With r2SCAN+rVV10 shifted to the HSE06 gap, we obtain for BaCeS₃ (Pnma, no. 62) an index of refraction along a at a wavelength of 589 nm of 3.12, a refractive index at 589 nm for light polarized along b of 3.11 and a real part of the refractive index for E ∥ c at 589 nm of 3.07. Calculations on Li₂(BF₄)F (I4₁/amd, no. 141) with r2SCAN shifted to the HSE06 gap yield a n_o(589 nm) of 1.35 and a real part of the refractive index for E ∥ c at 589 nm of 1.34. Calculations on MgAtBr (C2/m, no. 12) with r2SCAN+rVV10 shifted to the HSE06 gap yield a refractive index at 589 nm in a direction 19° from the a axis of 2.10, a n(589 nm) at 41° from c of 2.13 and a refractive index at 589 nm for light polarized along b of 2.16. With r2SCAN shifted to the HSE06 gap, we obtain for Zn3As2O6 (Pbam) an index of refraction along a at a wavelength of 589 nm of 1.80, a refractive index at 589 nm for light polarized along b of 1.82 and a real part of the refractive index for E ∥ c at 589 nm of 1.85. As measured, Zn3As2O6 (Pbam) has a refractive index of 1.82 (reinerite, at 589 nm, greatest principal value) and a refractive index of 1.79 (reinerite, at 589 nm, middle principal value). With r2SCAN+rVV10 shifted to the HSE06 gap, we obtain for Au(SeO₃)Cl (P1̄, no. 2) a refractive index at 589 nm in a direction 28° from the a axis of 1.95, a n(589 nm) at 20° from c of 2.34 and a real part of the refractive index at 589 nm with the electric field 18° off the b axis of 2.39. With r2SCAN shifted to the HSE06 gap, we obtain for Na₃In₃GeO₈ (R3̄m, no. 166) a n_o(589 nm) of 1.88 and a real part of the refractive index for E ∥ c at 589 nm of 1.78. With r2SCAN+rVV10 shifted to the HSE06 gap, we obtain for BiSbSeBr (R3̄m, no. 166) a n_o(589 nm) of 3.76 and a real part of the refractive index for E ∥ c at 589 nm of 3.11. Calculations on Fr₂LiBr₃ (Cmcm, no. 63) with r2SCAN+rVV10 shifted to the HSE06 gap yield an index of refraction along a at a wavelength of 589 nm of 1.76, a refractive index at 589 nm for light polarized along b of 1.76 and a real part of the refractive index for E ∥ c at 589 nm of 1.75.